DFT results

We ran DFT (PBE) on PtGe (P213) and found that its electronic DOS in a window of about ±0.2 eV centered on the Fermi energy is 0.305 states/eV per atom.
When orthorhombic BrMnN (#65) (at 6 GPa) is calculated with DFT (PBEsol), the electronic DOS in a window of about ±0.2 eV centered on the Fermi energy is 0.510 states/eV per atom, the spin polarization ratio near the Fermi energy is 48.60 % and the maximum spin magnetic moment on a single atom is 3.101 μB.
When tetragonal Cd4SSe3 (#123) is calculated with DFT-LDA, the electronic DOS in a window of about ±0.2 eV centered on the Fermi energy is 0.283 states/eV per atom.
We ran WC+SOC on CaMnPb (P4/nmm) (remark: not the ground state) and found that its electronic DOS in a window of about ±0.2 eV centered on the Fermi energy is 0.840 states/eV per atom and its maximum spin magnetic moment on a single atom is 3.626 μB.
We ran DFT (PBEsol) on HfZrN2 (P-6m2) (+0.75% biaxial strain in the (10-10) plane) and found that its electronic DOS in a window of about ±0.2 eV centered on the Fermi energy is 0.266 states/eV per atom, its strain energy per atom is 2.294 meV/atom and its average in-plane normal stress (+ tensile, − compressive) is 4.325 GPa.
We ran DFT (PBEsol) on hexagonal intermetallic LiCuSn (#194) (remark: doubtful) and found that its electronic DOS in a window of about ±0.2 eV centered on the Fermi energy is 0.249 states/eV per atom.
We ran DFT-LDA on hexagonal Br2InP2V (#187) and found that its electronic DOS in a window of about ±0.2 eV centered on the Fermi energy is 0.574 states/eV per atom.
We ran DFT (PBE) on trigonal C3GeSi3Sn (#156) and found that its electronic DOS in a window of about ±0.2 eV centered on the Fermi energy is 0.131 states/eV per atom.